DFT results

Within r²SCAN-D4//PBE0-D3(BJ), the gas-phase reaction Hf(NMe2)3(Me-amd) → Hf(NMe2)3 + Me-amd (Me-amd: N,N'-dimethylacetamidinato) (remark: not checked against measurements) is found to have a bond strength as the dissociation enthalpy at T = 298 K of 440.3 kJ/mol.
Within CCSD(T)//ωB97X-D3(BJ), gaseous BCl2(NMe2) (name: dichloro(dimethylamino)borane) (remark: not checked against measurements; the ion is at best metastable) is found to have a first VDE of the corresponding monoanion of 0.64 eV.
Within ωB97M-V//ωB97X-D3(BJ), the gas-phase dissociative ionization e⁻ + NiCp(allyl) → NiCp + allyl⁺ + 2 e⁻ (remark: not checked against measurements) is found to have an E_th (thermochemical, 0 K) of 10.82 eV.
Within ωB97M-V//ωB97X-D3(BJ), gaseous CH2=C=O (name: ketene) (remark: the ion is at best metastable) is found to have a C 2p character of the added electron's orbital in the geometry-optimised anion of 41 %, an O 2p character of the added electron's orbital in the geometry-optimised anion of 30 %, a C 2s character of the added electron's orbital in the geometry-optimised anion of 10 %, a H 1s character of the added electron's orbital in the geometry-optimised anion of 8 %, an excess-electron orbital weight outside the occupied free-atom shells (relaxed anion) of 11 % and a root-mean-square (RMS) radius of the orbital occupied by the extra electron in the geometry-optimized anion of 1.7 Å.
A C atom (in C6H18N3Ti; bonded to 3 H and N; C-N 1.44 Å) of the adsorbed product of the step Ti(NMe2)4 → Ti(NMe2)3* + NMe2* on pristine ruthenium (0001) substrate (coverage 0.99 × 10¹⁴ cm⁻²) was studied in r²SCAN+rVV10 (remark: the product may have lower forms), where its shortest C–H bond equals 1.09 Å, its longest C–H bond length equals 1.10 Å and its height above the topmost non-hydrogen atom of the adsorbate-free surface equals 3.8 Å.
Within r²SCAN+rVV10, wurtzite ZnO with In on 4.17% of the cation sites and compensating vacancies on 2.08% of the cation sites (stress-free, one quasi-random Zn45In2O48 cell, uniform polarization reversal through the layered hexagonal structure) (remark: not checked against measurements) is found to have a barrier height for polarization switching of 84.6 meV per formula unit, an energy difference between the reversed and initial states at fixed dopant positions of 0.1 meV per formula unit and a spontaneous polarisation along c, taken as half the switched charge of 82.0 μC/cm2.
Within rev-vdW-DF2//r²SCAN+rVV10, the reaction [CH3O]* + Ru(tmm)(CO)3 → [CH3O]Ru(tmm)(CO)2* + CO (Ru(tmm)(CO)3 = tricarbonyl(trimethylenemethane)ruthenium) at a full inhibitor layer of trimethoxy(propyl)silane (bound by Si(nPr)(OMe)3 → SiC5H13O2* + CH3O*; 1.7 per nm²), less one molecule per cell, on clean (100)-oriented TiN surface (simulation cell cross-section 1.78 nm²) (remark: not checked against measurements; a spectator ligand has slipped on or left its metal; from a constrained structure, not a true saddle) is found to have a transition-state energy relative to the separated reactants of 0.67 eV and a transition-state energy relative to the adsorbed state of 1.84 eV.
A vacancy on the Ga sublattice in GaAs (charge -1, spin 1, about C3v symmetry, nucleus: Ga with 4 As at 2.44 to 2.47 Å, 2.44 Å from the atom with the most spin, mean of 3 alike) was studied in PBEsol on HSE06 geometries (remark: probably depends on the cell's size; the isotropic part lacks core polarization), where its A_iso(⁶⁹Ga) equals -7.17 MHz and its ⁶⁹Ga anisotropic hyperfine parameter b (A∥ = a + 2b) equals 1.00 MHz.
hydrogen interstitial defect in a-In-Ga-O, In/Ga = 1/5 was studied in HSE (remark: a learned potential made the glass; not checked against measurements; the RPA puts such levels lower in energy), where its site-to-site spread (1σ) in the (+1/-1) defect level with only the hydride included in charge state -1 equals 0.19 eV.
the aqueous cleavage of the Si-N bond of Si(NH2)3-NH2 (a cluster model of silicon nitride) by acetic acid (extra explicit waters: 3, etchant: 1 M, mechanism: associative) was studied in LC-ωPBE-D3(BJ)/SMD//B3LYP-D4 (remark: this method missed its lab check), where its Gibbs free energy of the reactant complex relative to the separated reactants at 25 °C equals 0.3 kJ/mol, its G_rel of the 1st TS (forming Si–O bond, 25 °C, zero at separated reactants) equals 20.4 kJ/mol, its Gibbs energy of the addition intermediate at 25 °C measured from the isolated reactants equals -15.9 kJ/mol, its free energy of the second transition state (Si–N bond breaking) relative to the isolated reactants at 25 °C equals 6.9 kJ/mol and its ΔG(separated reactants → product complex) at 25 °C equals -62.6 kJ/mol.
Within HSE, a Fe interstitial defect in zinc-blende Si0.5Ge0.5 (space group F-43m, no. 216) (an ordered alloy, charge +1, spin 3/2, about C3v symmetry, nucleus: Ge with 4 Si at 2.40 to 2.47 Å and 1 Fe at 2.78 Å, 2.78 Å from the atom with the most spin, mean of 3 alike) is found to have a site spin magnetisation (Voronoi-cell integration) of 0.012 electrons, a net s-electron spin within the atom's projector augmented-wave sphere of 0.003 electrons and a p contribution to the site's PAW-sphere spin magnetisation of 0.008 electrons.
Within LDA on r²SCAN+rVV10 geometries, tetragonal (P4mm) PbTiO3(001) sandwiched between short-circuited Pt(001) electrodes (17 cation planes thick, ending in TiO2, fcc Pt strained to fit the film, abrupt single-domain model, with Zr in place of all the outermost cations at its top interface) (remark: not checked against measurements) is found to have an excess energy of the P↑ state over the P↓ state of -0.82 J/m^2.
nitrogen substituting for oxygen in amorphous InGaZnO4 with a low density of 5.53 g/cm³ (first shell of the O site before the defect is introduced: Ga at 1.88 Å, Zn at 1.96, 2.03 and 2.12 Å) was studied in HISS (remark: a learned potential made the glass; not checked against measurements, and a related check on crystals missed; a single hole may be bound too weakly; one site in one model; includes a lasting rearrangement of the glass), where its trap depth E_c − E_t (+1/0) equals 0.87 eV, its trap depth E_c − E_t (0/-1) equals 1.43 eV, its trap level E_t − E_v (+1/0) equals 2.35 eV and its trap level E_t − E_v (0/-1) equals 1.79 eV.
SiF2I(ads) → SiFI(ads) + F(ads) on Si-terminated C54-phase TiSi2(111) was studied in optB88-vdW//rev-vdW-DF2 (remark: the same calculation in rev-vdW-DF2 missed its lab check), where its activation energy from the adsorbed reactant equals 0.51 eV.
Within RPBE on rescaled r²SCAN geometries, a freestanding 0.62 nm thick membrane with (111) surface orientation, made of cubic NiSi2 (space group Fm-3m, no. 225) (atomic layers: 6, termination: Si on Ni (both surfaces), as-cut outer layer spacing: 0.78 Å, adsorbate: H (ordered, top surface), coverage: 8 atoms/nm², temperature: 300 K, current direction: [10-1]) (remark: not checked against measurements) is found to have a ballistic conductance per unit width at E − E_F = -0.2 eV of 6.52 G₀/nm, a ballistic conductance per unit width at E − E_F = -0.1 eV of 5.78 G₀/nm, a ballistic conductance per unit width at E − E_F = +0.1 eV of 3.74 G₀/nm and a ballistic conductance per unit width at E − E_F = +0.2 eV of 3.11 G₀/nm.
Within HSE06 on r²SCAN geometries, the coherent twin boundary on (111) in ZnSe (space group F-43m) (a rotation twin, repeated every 36 Å) (remark: not checked against measurements) is found to have a calculated band gap of the perfect crystal of 2.420 eV.
the gas-phase dissociative ionization e⁻ + GaBr3(NCMe) → GaBr3 + MeCN⁺ + 2 e⁻ (NCMe: acetonitrile) was studied in PBE0-D3(BJ)//ωB97X-D3(BJ) (remark: not checked against measurements), where its E_th (thermochemical, 0 K) equals 12.61 eV.
surface-bound NH on PtSi (011) in the b < a < c axis setting, Si-terminated was studied in optB88-vdW//rev-vdW-DF2 (remark: the same calculation in rev-vdW-DF2 missed its lab check; the surface itself rearranges), where its E_f (vs. NH3(g), H2(g)) equals 0.13 eV.
Within PBE0-D3(BJ), gaseous AlF3(NH2Me) is found to have a permanent dipole moment of 6.40 D, a highest occupied molecular orbital eigenvalue, ε_HOMO of -10.31 eV, a calculated ΔE_HOMO-LUMO of 9.40 eV, an E_ZPVE of 200.2 kJ/mol, a standard molar entropy S°_m(298 K) of 369 J/(mol K) and a harmonic frequency of the mode with the highest IR intensity of 874 cm⁻¹.
Within harmonic transition-state theory on optB88-vdW//rev-vdW-DF2, the reaction MoO(acac)2(OH)* → MoO2(acac)2* + H* on Mo(110) (acac: acetylacetonate) (remark: the same calculation in rev-vdW-DF2 missed its lab check on barriers; the program warned about an electronic state) is found to have a base-10 logarithm of the forward reaction rate constant in s⁻¹ at 200 °C of 2.1, a base-10 logarithm of the forward reaction rate constant in s⁻¹ at 300 °C of 4.1 and a base-10 logarithm of the forward reaction rate constant in s⁻¹ at 400 °C of 5.5.
Within RPBE//rev-vdW-DF2, the dissociation of Ti(N(CH3)2)Cl2* into TiCl2* and N(CH3)2* on Al-terminated γ-TiAl(110) (remark: may include the slab's own magnetism) is found to have an activation energy from the adsorbed reactant of 0.82 eV.
Within B2GP-PLYP-D3(BJ)//ωB97X-D3(BJ), gaseous RhCl(CO)3 (name: tricarbonylchlororhodium) (remark: not checked against measurements) is found to have a vertical IP of 9.46 eV, a first adiabatic ionization energy of 9.33 eV, an EA (vertical) of 1.05 eV, an EA (adiabatic) of 1.72 eV and a first VDE of the corresponding monoanion of 2.63 eV.
Si3H8* → SiH3SiHSiH3* + H* on Si-terminated CoSi2(111) with 16.1 Si/nm² preadsorbed (cell cross-section 1.12 nm^2) was studied in RPBE//rev-vdW-DF2 (remark: the reactant is unbound in this method, so this means little), where its activation energy from the adsorbed reactant equals 0.66 eV.
Within ωB97M-V//ωB97X-D3(BJ), the gas-phase ion-pair formation e⁻ + IrO3 → IrO2⁺ + O⁻ + e⁻ (remark: not checked against measurements; the double hybrid and the other functionals disagree) is found to have an E_th (thermochemical, 0 K) of 13.26 eV.